When MgNiSi(010) surface [#62] (5.9 Å thick film) is calculated with r2SCAN, the work function φ is 4.28 eV.

We ran r2SCAN on MnSe8Ti4(001) surface [#216] (15.5 Å thick film) (remark: doubtful) and found that its work function φ is 5.00 eV.

We ran HSE06 on the (010) surface of Pd3NiZn2 [Cmmm] (19.0 Å film) (remark: doubtful) and found that its work function φ is 4.41 eV.

When the (100) surface of Au3Ge2 [P-1] (9.8 Å film) is calculated with LDA, the work function φ is 4.82 eV.

When HfIr3Sc2(110) surface [#123] (8.8 Å thick film) is calculated with vdW-DF-cx, the work function φ is 3.77 eV.

When Au2Sb(11-20) surface [#194] (6.2 Å thick film) is calculated with MS-PBEl, the work function φ is 4.61 eV.

When a (100)-oriented film of AuPtSn2Sr (slab thickness of about 9 Å, surface indexed in the ordered cell) is calculated with HSE06, the work function φ is 4.01 eV.

We ran BEEF-vdW on Mo3N2(10-11) surface [#167] (6.2 Å thick film) and found that its work function φ is 4.35 eV.

We ran PBEsol on PdTi(010) surface [#11] (6.8 Å thick film) and found that its work function φ is 4.26 eV.

We ran r2SCAN on CLa6O5(010) surface [#12] (5.5 Å thick film) and found that its work function φ is 2.51 eV.

We ran rVV10 on CeCrS3(010) surface [#62] (7.4 Å thick film) and found that its work function φ is 4.54 eV.

We ran r2SCAN on AlCo2Ru(110) surface [#225] (4.1 Å thick film) (remark: doubtful) and found that its work function φ is 4.75 eV.

When the (0001) surface of TaNi3 [P63/mmc] (8.5 Å film) is calculated with r2SCAN+rVV10, the work function φ is 5.05 eV.

We ran PBEsol on the (010) surface of Sc6Cu5Zn [Cmmm] (6.8 Å film) and found that its work function φ is 3.58 eV.

We ran LDA on Ge2NpRh2(100) surface [#139] (6.1 Å thick film) and found that its work function φ is 4.30 eV.

We ran optPBE-vdW on CuNi2Ti(100) surface [#59] (6.3 Å thick film) and found that its work function φ is 4.69 eV.

When AlNV2(11-20) surface [#194] (7.1 Å thick film) is calculated with HSEsol, the work function φ is 3.79 eV.

We ran HSE06 on Al5Sc2Zr(100) surface [#139] (6.1 Å thick film) and found that its work function φ is 3.89 eV.

We ran r2SCAN+SOC on the (11-20) surface of MgRh3In2 [P-3m1] (8.9 Å film) and found that its work function φ is 4.42 eV.

When the (11-20) surface of MgLaNi2P2 [P-3m1] (4.0 Å film) is calculated with r2SCAN, the work function φ is 3.45 eV.

When GaPtSi(101) surface [#129] (10.1 Å thick film) is calculated with HSE06, the work function φ is 4.84 eV.

We ran rev-vdW-DF2 on GaRh3(100) surface [#59] (4.4 Å thick film) and found that its work function φ is 5.13 eV.

We ran GAM on CHf2NZr2(100) surface [#65] (15.1 Å thick film) and found that its work function φ is 3.36 eV.

When Si2V2W(100) surface [#127] (16.1 Å thick film) is calculated with N12, the work function φ is 4.37 eV.

We ran HSE06 on Mo2NbPt(110) surface [#40] (8.2 Å thick film) and found that its work function φ is 4.34 eV.

When Ba5CaMg4(101) surface [#123] (4.2 Å thick film) is calculated with N12, the work function φ is 2.41 eV.

When the (010) surface of Sr2CaAu [Pnma] (20.6 Å film) is calculated with optB86b-vdW, the work function φ is 2.72 eV.

When Fe3Hf4Mn(110) surface [#123] (4.4 Å thick film) is calculated with r2SCAN (remark: doubtful), the work function φ is 4.17 eV.

We ran AM05 on the (10-10) surface of Sr2CaAg6 [P6/mmm] (14.1 Å film) and found that its work function φ is 2.76 eV.

When arsenic substituting for sulfur (site 2 of 3) in a sheet of MoS3SeW (dopant: As, 16.7%) is calculated with LDA (remark: doubtful), the work function φ is 5.72 eV.

When FeGaMnMo(110) surface [#216] (6.1 Å thick film) is calculated with r2SCAN (remark: doubtful), the work function φ is 4.52 eV.

When Mo4Ti(0001) surface [#166] (13.6 Å thick film) is calculated with r2SCAN, the work function φ is 3.92 eV.